DFT results

PtPd₈As₂ in P-1, neutral vacant Pd site (next to 3 As, 8 Pd and 2 Pt), 33-atom cell, from the pure elements by HSE06 (remark: doubtful: it includes the strain energy of another functional's geometry) -> energy of formation 1.18 eV
CuGa4Al in I4/mcm, neutral Cu interstitial, 24-atom cell, from the pure elements by PBEsol -> energy of formation 0.40 eV
In₂Ga₂P₃As in Amm2, neutral interstitial O, 32-atom cell, from the pure elements by PBEsol -> energy of formation -1.51 eV
Cd₈S₇Se in R3m, neutral native S interstitial, 48-atom cell, from the pure elements by PET-OMat-S (machine-learned potential) -> energy of formation 1.72 eV
FeCo6Ge in P-6m2, neutral H interstitial, 24-atom cell, from the pure elements by PBEsol -> energy of formation -0.25 eV
Y₂IrNi in P4/mmm, neutral Ir antisite on the Ni site, 32-atom cell, from the pure elements by MACE-MPA-0 (machine-learned potential) -> energy of formation -0.79 eV
TiTa₂NbC₄ in P4/mmm, neutral Nb antisite on the Ta site, 32-atom cell, from the pure elements by r²SCAN+SOC -> energy of formation 0.14 eV
MgZrGa₆ in P4/mmm, neutral Ga antisite on the Mg site, 32-atom cell, from the pure elements by HSE06 (remark: doubtful: it includes the strain energy of another functional's geometry) -> energy of formation 0.71 eV
Ca₂Ni₃AlSi₄ in P-4m2, neutral vacant Si site (site 3 of 3), 30-atom cell, from the pure elements by r²SCAN+rVV10 (remark: doubtful: it includes the strain energy of another functional's geometry) -> energy of formation 2.09 eV
TaPO₅ in P4/nmm, neutral vacant P site, 28-atom cell, from the pure elements by HSE06 (remark: doubtful: it includes the strain energy of another functional's geometry) -> energy of formation 17.35 eV
kotulskite (PdTe) in P6₃/mmc, neutral Te antisite on the Pd site, 32-atom cell, Te-rich by SevenNet-l3i5 (machine-learned potential) -> energy of formation 0.99 eV
Ga₅As₂Sb₃ in Cm, neutral As antisite on the Sb site (site 1 of 3), 30-atom cell, from the pure elements by r2SCAN -> energy of formation -0.47 eV